We ran r²SCAN on MoNb in Cmmm and found that its average DOS within approximately ±0.2 eV of the Fermi level is 0.617 states/eV per atom and its mean Fermi speed is 7.692 10⁵ m/s.

We ran GGA-PBE on LiHg2Si2 in P4/mbm (on the lattice of LiRh2Si2) (remark: doubtful) and found that its average DOS within approximately ±0.2 eV of the Fermi level is 0.256 states/eV per atom.

We ran LDA on Si2TiV in Cmmm and found that its average DOS within approximately ±0.2 eV of the Fermi level is 0.630 states/eV per atom and its mean Fermi speed is 3.288 10⁵ m/s.

We ran GGA-PBEsol on ordered CGe0.5Si2.5 in Cmm2 and found that its average DOS within approximately ±0.2 eV of the Fermi level is 0.085 states/eV per atom.

We ran GGA-PBEsol on C4FeZn3 in Immm and found that its average DOS within approximately ±0.2 eV of the Fermi level is 0.291 states/eV per atom.

When Ni2GeSi in Pmn21 (+2% biaxial strain in the (001) plane, other dimensions held) is calculated with GGA-PBEsol, the average DOS within approximately ±0.2 eV of the Fermi level is 0.288 states/eV per atom and the half-trace of the in-plane stress tensor (compression negative) is 7.144 GPa.

When CaFe4Sc in F-43m is calculated with GGA-PBE, the average DOS within approximately ±0.2 eV of the Fermi level is 0.864 states/eV per atom, the DOS spin polarization near E_F is -21.75 % and the largest local magnetic moment (spin contribution) is 1.656 Bohr magnetons.

When C3Hf3SnZr in P3m1 (pressurized to 6 GPa) is calculated with LAK, the average DOS within approximately ±0.2 eV of the Fermi level is 0.421 states/eV per atom.

When AlCTaTi in R3m (uniaxial ε_[11-20] = +3%, ε_⊥ = 0) is calculated with GGA-PBE, the average DOS within approximately ±0.2 eV of the Fermi level is 0.371 states/eV per atom, the mean Fermi speed is 3.375 10⁵ m/s, the strain energy is 12.36 meV/atom and the uniaxial stress (+ tensile, − compressive) is 8.700 GPa.

When Ge3SiSn2 in P3m1 (ε_biax = +2% in the (0001) plane, all other strains zero) is calculated with LDA, the average DOS within approximately ±0.2 eV of the Fermi level is 0.040 states/eV per atom, the strain energy is 9.423 meV/atom and the half-trace of the in-plane stress tensor (compression negative) is 2.886 GPa.

When AuAl in Pm-3m is calculated with AM05, the average DOS within approximately ±0.2 eV of the Fermi level is 0.353 states/eV per atom and the mean Fermi speed is 10.62 10⁵ m/s.

When Ni is calculated with GGA-PBEsol, the average DOS within approximately ±0.2 eV of the Fermi level is 1.641 states/eV per atom, the mean Fermi speed is 2.888 10⁵ m/s, the DOS spin polarization near E_F is -79.76 %, the G_VRH is 106.7 GPa, the VRH Young's modulus is 276.6 GPa and the elastic stiffness c11 is 314.7 GPa. As measured, it has a shear modulus of 76 GPa (electroformed), a Young's modulus of 199.5 GPa (293 K, unmagnetised, soft) and a C11 of 250.8 GPa (fcc, single crystal, 300 K, adiabatic).